First-principles data

With PBEsol, we obtain for a Mn dopant on a Ta site (Mn(Ta)) in D022 tantalum trialuminide in I4/mmm (1 out of 9) a mean density of states in a window of roughly ±0.4 eV centred on EF of 0.212 states/eV per atom, a spin polarisation near the Fermi level of 5.16 %, a total spin magnetic moment of the cell of 1.958 μB and a largest on-site spin moment of 2.136 μB.

Calculations on Mn5NiS8 in I-4m2 with optPBE-vdW yield a mean density of states in a window of roughly ±0.4 eV centred on EF of 0.533 states/eV per atom, a spin polarisation near the Fermi level of -42.60 % and a largest on-site spin moment of 3.307 μB.

With vdW-DF, we obtain for Ba2SrMnS4O2 in I4/mmm a mean density of states in a window of roughly ±0.4 eV centred on EF of 0.546 states/eV per atom, a spin polarisation near the Fermi level of 31.05 % and a largest on-site spin moment of 1.350 μB.

With BEEF-vdW, we obtain for W substituting for Ta in Ta3Sn in Pm-3n (1 in 24) a mean density of states in a window of roughly ±0.4 eV centred on EF of 0.958 states/eV per atom.

Calculations on a neutral Pd-on-Ag antisite in ScPd2AgGa2 in P-3m1 (36-atom cell) with HSE12s yield a mean density of states in a window of roughly ±0.4 eV centred on EF of 0.339 states/eV per atom.

Calculations on Sr2Pd4AuGa3 in P-4m2 with EV93 yield a mean density of states in a window of roughly ±0.4 eV centred on EF of 0.459 states/eV per atom.

With GAM, we obtain for Ge substituting for Al in Y2Pt3Al in P63/mmc (16.7% Ge) a mean density of states in a window of roughly ±0.4 eV centred on EF of 0.531 states/eV per atom.

With r²SCAN, we obtain for a neutral vacancy on the W sublattice (V(W)) in WPt6Ag in P4/mmm (periodic cell with 32 atoms) a mean density of states in a window of roughly ±0.4 eV centred on EF of 0.776 states/eV per atom.

With HSE06, we obtain for neutral interstitial H (H(i)) in NiSn2 in Fm-3m (periodic cell with 24 atoms) a mean density of states in a window of roughly ±0.4 eV centred on EF of 0.287 states/eV per atom.

With r²SCAN, we obtain for Pd5AuInSb in Amm2 a mean density of states in a window of roughly ±0.4 eV centred on EF of 0.403 states/eV per atom, a maximum zone-centre phonon frequency ω_max of the modelled cell of 187.9 1/cm and a ΔE_mix vs. P-6m2 Pd6InSb and P-6m2 Au6InSb of -19.68 meV per atom.

Calculations on ZrAuGa2 in P4/mmm with r2SCAN+SOC yield a mean density of states in a window of roughly ±0.4 eV centred on EF of 0.363 states/eV per atom.

Calculations on a neutral vacancy on the Ti sublattice (V(Ti)) (next to 5 C and 1 N) in TiNbCN in P4mm (periodic cell with 32 atoms) with r²SCAN yield a mean density of states in a window of roughly ±0.4 eV centred on EF of 0.336 states/eV per atom.

With PBEsol, we obtain for a Co dopant on a Cu site (Co(Cu)) in Rh2Cu in P-3m1 (1 out of 9) a mean density of states in a window of roughly ±0.4 eV centred on EF of 1.255 states/eV per atom, a spin polarisation near the Fermi level of -5.50 % and a largest on-site spin moment of 1.724 μB.

With r²SCAN, we obtain for a neutral vacancy on the Ti sublattice (V(Ti)) (next to 3 C and 3 N) in Ti4NbCN4 in R-3m (periodic cell with 40 atoms) a mean density of states in a window of roughly ±0.4 eV centred on EF of 0.330 states/eV per atom.

With HSE06, we obtain for Ru substituting for Ir (9-fold site) in Ir5Sn7 in I4mm (1 in 15) a mean density of states in a window of roughly ±0.4 eV centred on EF of 0.320 states/eV per atom.

Calculations on In substituting for Si (5-fold site) in Ca2Zn4GeSi3 in C222 (1 in 9) with PBEsol yield a mean density of states in a window of roughly ±0.4 eV centred on EF of 0.209 states/eV per atom.

Calculations on Cd4SnS3Te2 in Cm with PBEsol yield a mean density of states in a window of roughly ±0.4 eV centred on EF of 0.190 states/eV per atom.

With PBEsol, we obtain for Ba2SrCaBi2 in P-4m2 a mean density of states in a window of roughly ±0.4 eV centred on EF of 1.166 states/eV per atom, an isotropic shear modulus μ (Hill approximation) of 9.76 GPa, an E_Hill of 25.94 GPa, a ΔE_mix vs. P4/nmm BaCaBi and P4/nmm BaSrBi of 8.590 meV per atom, a Poisson's ratio νH in the Hill approximation of 0.329 and a longitudinal wave speed cL in a polycrystal of 2.578 km s⁻¹.

With r²SCAN, we obtain for a neutral vacancy on the Ni sublattice (V(Ni)) (11-fold site) in Pd3Ni3Ag2Sn4 in P2/m (periodic cell with 24 atoms) a mean density of states in a window of roughly ±0.4 eV centred on EF of 0.366 states/eV per atom.

Calculations on a Ga dopant on an Al site (Ga(Al)) (next to 6 Al, 3 Cu and 3 W) in WMoCu2Al8 in P312 (1 out of 24) with r²SCAN yield a mean density of states in a window of roughly ±0.4 eV centred on EF of 0.543 states/eV per atom.

With vdW-DF3-opt2, we obtain for a Cd dopant on a Ca site (Cd(Ca)) in Ba2SrCa in F-43m (1 out of 8) a mean density of states in a window of roughly ±0.4 eV centred on EF of 1.484 states/eV per atom.

Calculations on MnNi2Al4 in R-3m with r²SCAN yield a mean density of states in a window of roughly ±0.4 eV centred on EF of 0.448 states/eV per atom, a spin polarisation near the Fermi level of -29.47 % and a largest on-site spin moment of 3.030 μB.

Calculations on an As dopant on a Se site (As(Se)) in CaCu2Sb2O4Se2 in P-1 (1 out of 8) with r²SCAN yield a mean density of states in a window of roughly ±0.4 eV centred on EF of 0.324 states/eV per atom.

With optB88-vdW, we obtain for a neutral vacancy on the Pt sublattice (V(Pt)) (site 3 of 3) in Ca2Pt4AgGa3 in P-4m2 (periodic cell with 40 atoms) a mean density of states in a window of roughly ±0.4 eV centred on EF of 0.363 states/eV per atom.

With PBEsol, we obtain for a vanadium dopant on a Mo site in molybdenum mononitride (MoN) in P3m1 (1 out of 18) a mean density of states in a window of roughly ±0.4 eV centred on EF of 0.533 states/eV per atom.

Calculations on a neutral vacancy on the Ga sublattice (V(Ga)) in Pt6AuGa in P4/mmm (periodic cell with 32 atoms) with GAM yield a mean density of states in a window of roughly ±0.4 eV centred on EF of 0.931 states/eV per atom.

With PBEsol, we obtain for an Al dopant on a Pt site (Al(Pt)) in Pt3In7 in Im-3m (1 out of 12) a mean density of states in a window of roughly ±0.4 eV centred on EF of 0.224 states/eV per atom.

Calculations on Y2SnN in R-3m with PBEsol yield a mean density of states in a window of roughly ±0.4 eV centred on EF of 0.300 states/eV per atom.

With HISS, we obtain for an Au dopant on a Cu site (Au(Cu)) (4-fold site) in Cu3InO6 in C2/m (1 out of 9) a mean density of states in a window of roughly ±0.4 eV centred on EF of 0.000 states/eV per atom, a total spin magnetic moment of the cell of 12 μB and a largest on-site spin moment of 1.144 μB.

With HSE12s, we obtain for CaCu2Zn9 in P6/mmm a mean density of states in a window of roughly ±0.4 eV centred on EF of 0.225 states/eV per atom.

Calculations on a neutral vacancy on the C sublattice (V(C)) (site 1 of 2) in TaNb2CN2 in P3m1 (periodic cell with 48 atoms) with r2SCAN+SOC yield a mean density of states in a window of roughly ±0.4 eV centred on EF of 0.310 states/eV per atom.

With r2SCAN+D4, we obtain for Rb2LiCdF6 in Fm-3m a mean density of states in a window of roughly ±0.4 eV centred on EF of 0.514 states/eV per atom.